Formula  Symmetry  System  lab value  Method  Remark  Result
AgSb$_2$Te$_4$  R3m  -  -  r2SCAN+rVV10  -  magnetic moment 0.00 μ_B/atom
YRhZn  Pnma  -  -  r2SCAN+rVV10  -  magnetic moment 0.00 μ_B/atom
lithium ditungstate  I4/mmm  -  -  r2SCAN+D4  -  magnetic moment 0.00 μ_B/atom
In knocked out of InAs at +2.5% strain  -  -  -  DFT (PBEsol)  -  Frenkel energy 3.54 eV
GdCoGa$_2$ (010) surface  Cmmm  -  -  RPBE  -  H adsorption energy (RPBE) -0.20 eV; CH$_3$ adsorption energy using the revised PBE functional of Hammer, Hansen and Nørskov 0.57 eV; H adsorption energy minus CH$_3$ adsorption energy (RPBE) -0.77 eV
LaAlI  R$\bar{3}$m  -  -  DFT (r2SCAN)  the magnetic order is undecided  magnetic moment 0.05 μ_B/atom
Mo$_3$B$_2$S$_9$  P$\bar{6}$2m  -  -  hybrid DFT (HSE06)  -  calculated direct band gap 1.73 eV
SrLu$_4$Rh$_5$ (001) surface  P4/mmm  -  -  DFT (PBE)  -  work function 2.15 eV
chromium oxide bromide  Pmmn  -  -  r2SCAN+U+rVV10  the magnetic order is undecided  magnetic moment 1.00 μ_B/atom
FeCoNi$_2$P$_2$  P2$_1$/m  -  -  DFT (r2SCAN)  -  magnetic moment 0.20 μ_B/atom
IrPtGe (212) surface  Pnma  -  -  DFT (r2SCAN)  -  surface formation energy 1.82 J m-2
Mn$_2$Ni$_3$Sn$_2$ (112) surface  P$\bar{4}$m2  -  -  learned potential, on a structure that it relaxed and DFT didn't  -  H adsorption energy from a machine-learned potential (geometry optimized with that potential, not DFT) -0.61 eV
CaCu5-type LaCu$_5$  -  -  formation enthalpy -75.7 kJ/mol, or -0.131 eV/atom (298 K)  DFT (r2SCAN)  -  ΔH$_f$ -0.14 eV atom⁻¹
HfO2: monoclinic HfO2 with 2 Ti and 2 H added, and 2 Hf removed, structure 15a64a  -  -  -  Ours   (PBEsol)  -  energy change from the start -0.68 eV
NaAlSe$_2$  I4/mcm  neutral aluminum vacancy defect (v$_{\mathrm{Al}}$)  -  DFT (r2SCAN)  -  vacancy-induced change in total magnetic moment 1 μB
Si: silicon with 2 C and 1 F added, structure d6a6c4  -  -  -  Ours   (PBEsol)  -  energy change from the start 0.20 eV
PbSnTe$_2$  R$\bar{3}$m  -  -  r2SCAN+rVV10  -  ΔH$_f$ -0.38 eV atom⁻¹
L10 PtZn (100) surface  -  -  -  DFT (PBE)  -  surface formation energy 1.56 J m-2
sodium hydride  P6$_3$/mmc  -  NaH (rock-salt, Fm-3m): formation enthalpy -13.7 kcal/mol, or -0.297 eV/atom (298 K)  DFT (r2SCAN)  -  ΔH$_f$ -0.23 eV atom⁻¹
K$_2$MgCl$_4$  I4/mmm  -  -  r2SCAN+rVV10, with faces that a learned potential relaxed and DFT didn't  -  formation energy of a 5 nm nanoparticle from MLIP-relaxed slabs (no DFT relaxation) -2.225 eV atom⁻¹
H-Si(NH)-O-Si-H dimer at ε = +0.5%  -  -  -  DFT (PBE)  -  steric and strain contribution to the energy 0.99 eV per dimer; ionization energy 4.60 eV
YAl(BO$_3$)$_2$  R$\bar{3}$  -  -  DFT (r2SCAN)  -  cell volume per atom 9.7 Å³ per atom
Nb$_2$CS$_2$  P3m1  -  -  r2SCAN+rVV10  -  ρ$_{calc}$ 5.47 g/cc; cohesive energy (E$_{coh}$) 6.55 eV atom⁻¹; electronic DOS g(E$_F$) 0.04 per eV per atom
Ga$_2$SbP  I$\bar{4}$2d  -  -  r2SCAN+rVV10  -  ΔH$_f$ -0.33 eV atom⁻¹